DFT results

## a-InGaZnO4 (cooling rate 270 K/ps), In atom (with a share of the trapped electrons; neighbours O at 2.07, 2.09 and 2.26 Å; nearest metal Ga at 2.63 Å; 3.97 Å from the defect) at interstitial H (charge -1; as a hydroxyl; nearest metals Ga at 2.2 Å, Ga at 2.3 Å, Ga at 2.6 Å, Zn at 2.7 Å and Ga at 2.8 Å)
LAK ΔSCF on r2SCAN geometries results
remark: not checked against measurements; a learned potential made the glass; metals trap two of the electrons, and in HSE06 such forms are almost never as stable as charge +1; includes a lasting rearrangement of the glass; without the cell's charged background, about 0.2 eV higher per unit of positive charge
In 3d XPS binding energy shift vs. the mean over In atoms in the defect-free film: 0.02 eV

## bare C54-TiSi2(001), full inhibitor layer of pyridine (bound by pyridine → C5H4N* + H*), 1.57 nm² cell, 3.8 molecules per nm²
rev-vdW-DF2//r2SCAN+rVV10 results
remark: r2SCAN+rVV10 missed its lab check on layers' densities and losses; the slab has a lower form
mean reaction energy, ΔE_rxn, per molecule: -1.33 eV
reaction energy for reinstating the most weakly bound molecule in the layer: -0.67 eV

## short-circuited RhAl/BaTiO3/RhAl (001) heterostructure with Rh-terminated RhAl and with BaTiO3 in the tetragonal P4mm phase, tFE = 17 cation layers, TiO2-terminated, RhAl (CsCl type) strained to the FE lattice, sharp interfaces, single domain
r2SCAN+rVV10 results
remark: not checked against measurements; the electrode is strained by up to 5.7%; carriers spilled into the film in r2SCAN+rVV10, so barriers and fields reflect a pinned band edge, not the interface
Pz(film center)/Pz(bulk): 80 %

## H grain-boundary diffusion in the Σ = 11 (113)[1-10] symmetric tilt GB of FCC Rh
RPBE results
remark: the same calculation in r2SCAN missed its lab check
relative energy of substitutional H, referenced to the most stable H state there: 1.20 eV
ΔE(H_i) relative to the most stable H state there: 0.00 eV

## gas-phase reaction TaF4(NMe2) → TaF4 + NMe2
PBE0-D3(BJ) results
reactant Ta-N distance to the leaving group: 1.937 Å
total Mayer-Wiberg bond order to the leaving ligand: 1.12
relaxed force constant of the dissociating bond: 398 N/m
q_Bader(leaving ligand) in the reactant: -0.39 e
De to unrelaxed fragments: 415 kJ/mol

## interfacial Si dangling bond with two Si and one Ge neighbours at HfO2/SiO2 on Si0.75Ge0.25(001) coherently strained to Si, 0.4 Å into the Si0.75Ge0.25 from interface 1, the upper (001) face of Si0.75Ge0.25 against SiO2, total charge 0, reaction: Si• + H2O → Si-OH + H
r2SCAN+rVV10 results
remark: one path at one site in one model; the released atom ends up bonded, not free; an end point may not be fully relaxed; the start differs between HSE06 and r2SCAN; not checked against measurements
barrier for the forward reaction: 0.89 eV

## atomic H adsorbed on InP(100)-(2×2), ending in P dimers with one H each, coverage 0.72 per nm²
r2SCAN+rVV10 results
remark: a self-trapped state could be lower; the gap nearly closes, so it's sensitive to the cell and method
shortest bond from adsorbate H to surface P: 1.41 Å

## aqueous species CoF5(H2O)²⁻, singlet state, octahedral geometry
ωB97M-V/SMD//B3LYP-D4 with 12 explicit outer waters results
remark: a species may have a lower form
intrinsic atomic orbital charge summed over the explicit outer waters: -0.36 e